Within hybrid DFT (HSE06), Cs3AgMn2Br8 [P-3m1] is found to have a theoretical energy band gap of 3.75 eV.
Within DFT (r2SCAN), YSc5Se6 [C2/m, No. 12] is found to have an occupation n_4d per Y atom of 2.3, an occupation n_3d per Sc atom of 2.0, a scandium 3d band centre (filled states only, Fermi level at zero) of -3.20 eV, an occupation n_4p per Se atom of 4.7 and a selenium 4p band centre (filled states only, Fermi level at zero) of -5.32 eV.
Within DFT (r2SCAN), Ba4Fe3S6F4 [Pnma] is found to have a theoretical energy band gap of 0.99 eV.
Sr2IrNbO6 [C2/m, No. 12] was studied in hybrid DFT (HSE06), where its theoretical lowest direct bandgap equals 2.76 eV, its theoretical Eg (with SOC) equals 2.55 eV and its theoretical spin-orbit-corrected direct band-gap energy equals 2.62 eV.
Within DFT (r2SCAN), LuMo6Se8 [R-3] is found to have an enthalpy of formation of -0.80 eV per atom.
Sr2Pd4ZnSb3 [P-4m2, No. 115] was studied in DFT (r2SCAN), where its plasma energy equals 4.19 eV, its rms band velocity at the Fermi level equals 5.99 ×10⁵ m/s, its electrical resistivity times electron MFP equals 17.7 ×10⁻¹⁶ Ω m², its lowest free-carrier plasma energy equals 3.15 eV, its plasma frequency along the direction where it is highest equals 4.62 eV and its resistivity scaling figure of merit ρλ for the best axis equals 14.5 ×10⁻¹⁶ Ω m².
CsK2Np3S8 [Pc, No. 7] was studied in r2SCAN+rVV10 shifted to the HSE06 gap, where its n∞ equals 2.35, its high-frequency relative permittivity equals 5.52, its index of refraction at 589 nm equals 2.42, its Δn (long-wavelength limit) equals 0.386, its birefringence at a wavelength of 589 nm equals 0.401 and its direct-transition absorption onset at α = 1 × 10⁴ cm⁻¹ equals 1.56 eV.
ordered Zr0.5Ti0.5O2 [C2/m, No. 12] was studied in DFT (r2SCAN), where its V/N equals 13.3 Å^3/atom.
Within DFT (r2SCAN), Ba2Au4Zn3In [P-4m2] is found to have an occupation n_5s per In atom of 1.6, an indium 5s band centre (filled states only, Fermi level at zero) of -5.40 eV, an occupation n_5p per In atom of 2.8 and an indium 5p band centre (filled states only, Fermi level at zero) of -2.65 eV.
Ca2SnGeTe4 [P2/m, No. 10] was studied in hybrid DFT (HSE06), where its theoretical energy band gap equals 1.57 eV.
Zr5Si3S [P63/mcm, No. 193] was studied in DFT (r2SCAN), where its interband ε2 averaged over 800–2500 nm equals 35.
Within DFT (r2SCAN), Ba2Zn3Al4Si [P-4m2, No. 115] is found to have a V/N of 22.1 Å^3/atom.
NbPt4Zn3 [P4/mmm, No. 123] was studied in DFT (r2SCAN), where its L* (CIELAB colour) equals 82, its colour parameter a* equals -1, its CIELAB b* equals 6 and its CIE 1976 a,b chroma equals 6.
CaPt5Sb2 [Immm] was studied in DFT (r2SCAN), where its 3d-projected local density of states at the Fermi level per eV per calcium atom equals 0.25, its 5d-projected local density of states at the Fermi level per eV per platinum atom equals 0.68, its 5s-projected local density of states at the Fermi level per eV per antimony atom equals 0.074 and its 5p-projected local density of states at the Fermi level per eV per antimony atom equals 0.64.
Mg6ZnAl [P-6m2, No. 187] was studied in DFT (r2SCAN), where its EFG Vzz (Zn) equals -0.62 ×10²¹ V/m², its quadrupole asymmetry parameter for zinc equals 0.00, its Zn quadrupolar coupling constant CQ (absolute value) equals 1.82 MHz, its highest nuclear quadrupole resonance frequency of zinc equals 0.545 MHz, its EFG Vzz (Al) equals -0.19 ×10²¹ V/m² and its quadrupole asymmetry parameter for aluminum equals 0.00.
Sc2Ni5AlB2 [P4/mbm, No. 127] was studied in DFT (r2SCAN), where its R at λ = 450 nm equals 39 %, its R at λ = 550 nm equals 42 %, its R at λ = 633 nm equals 48 % and its R at λ = 650 nm equals 49 %.